{"compound": "Mg at the Σ7 (321)/[-111] symmetric tilt GB in bcc Mo", "system": "1 solute atom per 0.93 nm²", "method": "RPBE", "remark": "only its sign in r2SCAN was checked against measurements", "effect of solute on work of separation, per solute atom, Rice-Wang (positive = cohesion-enhancing, negative = embrittling), ground-state solute site on either fracture surface [eV]": -1.13}
{"compound": "Mg solute atom in the Σ7 (321)/[-111] symmetric tilt GB in face-centred cubic Cu", "system": "1 solute atom per 0.96 nm²", "method": "RPBE", "remark": "only its sign in r2SCAN was checked against measurements", "effect of solute on work of separation, per solute atom, Rice-Wang (positive = cohesion-enhancing, negative = embrittling), ground-state solute site on either fracture surface [eV]": 0.07}